Computed values

oxygen on a monolayer of Ir on Rh on Ir(111) at -3% strain by HSE06 (our DFT code, free layers: 2, k points: 12, layers: 4) -> O adsorption energy at 1/4 ML -1.58 eV, change in work function at 1/4 ML 0.40 eV
oxygen on a monolayer of Re on Tc on Re(0001) at -2% strain by r2SCAN (our DFT code) -> O adsorption energy at 1/4 ML -3.71 eV, change in work function at 1/4 ML 0.22 eV
oxygen adsorbed on a single atomic layer of cobalt over iridium on platinum (111) subjected to -5% strain by the mean of r2SCAN and BEEF-vdW -> O adsorption energy at 1/4 ML -2.57 eV, O adsorption energy from 1/4 to 1/2 ML -2.23 eV, O adsorption energy from 1/2 to 1 ML -1.47 eV, energy of swapping the top two layers under oxygen 0.23 eV/atom
O/Re/Rh/Re(0001) by r2SCAN (VASP, free layers: 2, k points: 12, layers: 4) -> O adsorption energy at 1/4 ML -3.76 eV
oxygen on Cu(111) at +2.7% strain by r2SCAN (VASP, four layers) -> O adsorption energy at 1/4 ML -1.84 eV, O adsorption energy from 1/4 to 1/2 ML -0.58 eV
oxygen on a monolayer of Al on Rh on Al(111) by the mean of r2SCAN and BEEF-vdW -> O adsorption energy at 1/4 ML -4.44 eV, change in work function at 1/4 ML 0.27 eV, energy of swapping the top two layers under oxygen 2.3 eV/atom
O/Pt/Cu/Pt(111) by r2SCAN (VASP, free layers: 2, k points: 12, layers: 4) -> O adsorption energy at 1/4 ML -0.91 eV, O adsorption energy from 1/4 to 1/2 ML -0.32 eV
O/Ti(1 ML)/Pt(111) (ε = +2%) by the mean of r2SCAN and BEEF-vdW -> O adsorption energy at 1/4 ML -6.63 eV, energy of swapping the top two layers under oxygen 1.3 eV/atom
oxygen adlayer on an Al(111) slab strained by -4.5% by r2SCAN (VASP, free layers: 3, k points: 12, layers: 6) -> O adsorption energy at 1/4 ML -4.54 eV, upright O vibration at 1/4 ML 443 cm⁻¹
oxygen on a monolayer of Pt on Pd(111) at +3% strain by BEEF-vdW (VASP, free layers: 2, k points: 12, layers: 4) -> O adsorption energy at 1/4 ML -1.28 eV, change in work function at 1/4 ML 0.16 eV
oxygen on Al_ML/Pt(111) by PET-MAD (a learned potential) -> O adsorption energy at 1/4 ML -5.45 eV, O adsorption energy from 1/4 to 1/2 ML -6.09 eV, O adsorption energy from 1/2 to 1 ML -6.62 eV, upright O vibration at 1/4 ML 466 cm⁻¹
atomic oxygen on the Co–Co–Ni(111) surface strained by -2% by r2SCAN (our DFT code, four layers) -> O adsorption energy at 1/4 ML -2.62 eV, O adsorption energy from 1/4 to 1/2 ML -1.56 eV
O on Ru(0001) by r2SCAN (VASP, free layers: 2, k points: 12, layers: 4) -> O adsorption energy at 1/4 ML -3.03 eV, change in work function at 1/4 ML 0.20 eV
oxygen adlayer on a Sc(0001) slab strained by +3% by RPA (GPAW) -> O adsorption energy at 1/4 ML -6.70 eV, O adsorption energy from 1/4 to 1/2 ML -6.69 eV
oxygen adlayer on a Re(0001) slab strained by +9% by BEEF-vdW (VASP) -> O adsorption energy at 1/4 ML -3.66 eV, O adsorption energy from 1/4 to 1/2 ML -3.53 eV, O adsorption energy from 1/2 to 1 ML -3.12 eV
oxygen adsorbed on a single atomic layer of rhodium over ruthenium on silver (111) subjected to +1.6% strain by r2SCAN (VASP, free layers: 3, k points: 12, layers: 6) -> O adsorption energy at 1/4 ML -2.66 eV, O adsorption energy from 1/4 to 1/2 ML -1.77 eV, O adsorption energy from 1/2 to 1 ML -1.19 eV